First-principles data

At the r2SCAN meta-GGA level, Ta3W13 (Amm2) (under an applied pressure of 10 GPa) shows a lattice constant a of 6.316 Å, a cell length b of 8.938 Å, a c-axis length of 8.946 Å, a crystal density of 19.29 g/cm3, a mean nearest-neighbour distance of 2.723 Å and a shortest center-to-vertex distance in the Ta coordination polyhedron of 2.732 Å.
According to PET-MAD-S 1.6 (machine-learned potential), Hg2SnS2Te (I4/mmm) has a second-order elastic constant C44 of 14.25 GPa, a Poisson's ratio νH in the Hill approximation of 0.337, an aggregate compressional wave velocity VP of 3.081 km s⁻¹, a S-wave velocity of the polycrystalline material of 1.527 km s⁻¹ and a Debye temperature from elastic constants of 173.8 K.
At the PBEsol+DMFT level, PtNi2Al4 (R-3m) shows a computed bandgap of 0.00 eV.
At the r2SCAN meta-GGA level, Mn6B2Si (Immm) (-1.6% biaxial strain in the (100) plane) shows a volume per atom of 9.2 Å³/atom.
At the PET-OMat-S (machine-learned potential) level, Ta2W3Nb2 (R-3m) shows a heat of formation of -0.04 eV atom⁻¹.
According to GGA-PBEsol, NiAg2Cu4 (R3m) (at 10 GPa) has a magnetic moment per atom of 0.00 Bohr magnetons per atom.
At the PET-OMat-S (machine-learned potential) level, Rb2Si2Se5 (C2/c) (biaxially strained by -1.2% in the (001) plane) shows a volume per atom of 35.2 Å³/atom.
According to HSE06 hybrid DFT, Sc2CoAl4Ge2 (I4/mmm) has a computed bandgap of 0.00 eV.
According to r2SCAN meta-GGA, Y4FeZn3 (P4/mmm) (remark: doubtful: the run may have ended in a false, metastable or unconverged electronic or spin state) has a lowest zone-center optical phonon frequency (negative if imaginary) of -117.1 1/cm.
According to r2SCAN meta-GGA, Pb2BO3Br (P321) has a volume per atom of 20.9 Å³/atom.
At the r2SCAN meta-GGA level, IrAgCu2Al4 (P3m1) (-0.8% uniaxial strain along [0001]) shows a volume per atom of 14.9 Å³/atom.
At the rev-vdW-DF2 level, GeGaPSe (P3m1) shows a lowest zone-center optical phonon frequency (negative if imaginary) of 63.77 1/cm.
According to GGA-PBEsol, Pb4SnSeTe4 (I4/mmm) (remark: doubtful: the gap is so narrow that the bands may be inverted) has an average electron effective mass of 0.16 m0.
At the RPA@r²SCAN level, W3Se5Te (Cm) (remark: doubtful: it includes the strain energy of another functional's geometry) shows a heat of formation of -0.54 eV atom⁻¹.
According to r²SCAN+rVV10, Ag6Cu2Zn (Fmmm) has a computed bandgap of 0.00 eV.
At the PET-OMat-S (machine-learned potential) level, BaMgC2N4 (R-3m) (remark: without LO-TO splitting) shows a maximum zone-center phonon frequency (no LO-TO splitting) of 2263 1/cm.
At the r²SCAN+D3(BJ) level, Ti2Pt3S3Se7 (P3m1) shows a crystal density of 7.041 g/cm3, a mean nearest-neighbour distance of 2.482 Å, a lattice constant a of 3.608 Å, a c-axis length of 27.82 Å and a mean distance between the titanium site and the 6 closest atoms of 2.539 Å.
According to r2SCAN meta-GGA, Hf2Ti2Mn3Ir (Pmmm) (remark: doubtful) has a N(E) within ~0.2 eV of EF of 0.633 states/eV per atom, a DOS spin polarization near EF of -70.77 % and a maximum local spin moment of 1.101 Bohr magnetons.
According to vdW-DF3-opt2, BaPbAl4O8 (Pm) has a computed min. direct gap of 4.212 eV.
According to PBEsol+SOC, GdScP2 (R-3m) has a N(E) within ~0.2 eV of EF of 0.134 states/eV per atom, a maximum local spin moment of 6.746 Bohr magnetons and a magnitude of the largest atomic orbital magnetic moment of 0.026 Bohr magnetons.
At the HSE06 hybrid DFT level, Pb2CdSn3S6 (C2/m) (-1% uniaxial strain parallel to [100]) shows a computed min. direct gap of 0.764 eV.
According to rev-vdW-DF2, Cd2HfZrN4 (P2/m) has a heat of formation of -0.92 eV atom⁻¹.
At the HSE06 hybrid DFT level, MnS2 (P-3m1) (+3.6% biaxial strain in the (0001) plane, other dimensions held) shows a N(E) within ~0.2 eV of EF of 0.120 states/eV per atom, a DOS spin polarization near EF of 99.97 % and a maximum local spin moment of 3.560 Bohr magnetons. In the lab, unstrained MnS2 (Pa-3) shows an ordered moment of 5 μB (for Mn, 4.2 K).
According to r2SCAN meta-GGA, CuZnGa2 (Cmcm) (biaxially strained by -3% in the (010) plane) has a maximum distance from Cu to its first-shell neighbors of 2.665 Å and a lattice strain perpendicular to the (010) planes of 2.521 %.